crystal	space group	system	method	result
rhombohedral MgSnGe2O6	R3, rhombohedral	2D form, number of layers: 2	HISS	computed lowest direct bandgap 4.860 eV
trigonal Sc3Ru2In3	P31m, trigonal	neutral Ru-on-Sc antisite defect, 24-atom host supercell	PBEsol	mean density of states in a window of roughly ±0.4 eV centred on E_F 0.733 states/eV per atom
Ta4IrCo	P4/mcc	-	r2SCAN	mean density of states in a window of roughly ±0.4 eV centred on E_F 0.823 states/eV per atom
Ca2Ni3P4	P-4m2	neutral Ni vacancy (site 3 of 3), 36-atom cell	LDA	mean density of states in a window of roughly ±0.4 eV centred on E_F 0.490 states/eV per atom